Formula; Symmetry; System; Functional; Remark; Result
silicon (001) (clean, 2x1 reconstruction); -; band of the Si-H stretch of SiH bonded to three Si (one mode per cell) at the reacting site after the step BH3(g) → BH2* + H* (at neighbouring atoms of two dimers in one row (bare Si and bare Ge)), cell area 2.4 nm²; r²SCAN+rVV10; the product may have lower forms; "ω_harm 2159 1/cm; anharmonic frequency (Morse estimate) 2078 1/cm; ω_harm (D in place of H) 1553 1/cm"
gaseous SeCl(SH)⁺; -; doublet, cation of: chloro(sulfanyl)selenium; ωB97X-D3(BJ); -; "harmonic vibrational wavenumber (mode 1 of 6, in increasing order) 170 1/cm; harmonic vibrational wavenumber (mode 2 of 6, in increasing order) 275 1/cm; harmonic vibrational wavenumber (mode 3 of 6, in increasing order) 486 1/cm; harmonic vibrational wavenumber (mode 4 of 6, in increasing order) 491 1/cm; harmonic vibrational wavenumber (mode 5 of 6, in increasing order) 878 1/cm; harmonic vibrational wavenumber (mode 6 of 6, in increasing order) 2685 1/cm"
wurtzite gallium mononitride; P63mc; H_i–N_i center, charge 0, C1 symmetry, local vibrational mode: the highest of 8, mainly a stretch of N-H; r2SCAN meta-GGA; -; "harmonic vibrational wavenumber 3268 1/cm; harmonic frequency with the defect's H replaced by D 2385 1/cm; harmonic LVM frequency for ¹⁵N instead of ¹⁴N at one nitrogen located 1.02 Å from the defect hydrogen 3262 1/cm"
hafnon (hafnium(IV) silicate); -; P_Si–H_i center, charge 0, Cs symmetry, local vibrational mode: the 3rd highest of 6, a bend or wag of H across its bond to P; HSE06 at r²SCAN's lattice; may lie within the host's longitudinal optical band; harmonic vibrational wavenumber 1133 1/cm
H-covered In0.5Ga0.5P(001)-2×2; -; "band of the bend of PH bonded to Ga, In and P (the higher in wavenumber of 2 such; one mode per cell) at the reacting site before the step PH3(g) + H* → PH2* + H2(g) (at a surface P atom; with one H on each dimer), cell area 1.3 nm²"; r²SCAN+rVV10; -; "ω_harm 753 1/cm; ω_harm (D in place of H) 544 1/cm"
ordered Hf0.5Zr0.5O2; Pc; N_O–N_O center, polar orthorhombic phase, Hf and Zr in alternate (001) planes, charge +4, at a 4-fold site of O, C1 symmetry, local vibrational mode: the only one, mainly a stretch of N-N; HSE06 at r²SCAN's lattice; its lab check passed, but had no case like this; harmonic vibrational wavenumber 2346 1/cm
amorphous SiO2 with 4.1 OH per nm²; -; band of the antisymmetric C-H stretch of CH3 bonded to Si (4 modes per cell) at the reacting site after the step O-H* + SiMe3(NMe2) → O-SiMe2(NMe2)* + CH4, 1.5 nm² cell; rev-vdW-DF2; "such values missed their lab check in r2SCAN+rVV10; one small patch, and a learned potential made the glass; the product may have lower forms"; intensity-weighted ⟨ν̃_harm⟩ 3024 1/cm
alpha-aluminum(III) oxide; -; C_Al–O_i center, charge +1, C1 symmetry, local vibrational mode: the 2nd highest of 4, shared by the defect's C and O; RPBE at r²SCAN's lattice; its lab check passed, but had no case like this; harmonic vibrational wavenumber 1039 1/cm
amorphous Si3N4 with 4.3 F and 4.3 NH per nm²; -; "band of the antisymmetric Si-N stretch of NH bonded to two Si (mixed with the bend of NH bonded to two Si; one mode per cell), 1.2 nm² cell"; r²SCAN+rVV10; "such values missed their lab check in r2SCAN+rVV10; one small patch, and a learned potential made the glass"; ω_harm 959 1/cm
clean Ru(0001); -; "band of the symmetric Ru-O stretch of OH bonded to three Ru (mixed with the skeletal bend at Ru bonded to O and 9 Ru; one mode per cell) at the reacting site after the step H2O → OH* + H* (H2O dissociates at a bond to H), cell area 1.0 nm²"; rev-vdW-DF2; "such values missed their lab check in r2SCAN+rVV10; the product may have lower forms"; ω_harm 437 1/cm
clean Mo(110); -; band of the Ti-Cl stretch of Cl bonded to Mo and Ti (one mode per cell) at the reacting site after the step TiCl4 → TiCl3* + Cl*, cell area 1.1 nm²; rev-vdW-DF2; "such values missed their lab check in r2SCAN+rVV10; the product may have lower forms"; ω_harm 350 1/cm
wurtzite zinc monoxide; -; Cu_Zn–H_i center, charge +1, Cs symmetry, local vibrational mode: the highest of 4, mainly a stretch of O-H; PBEsol at r²SCAN's lattice; -; harmonic vibrational wavenumber 3363 1/cm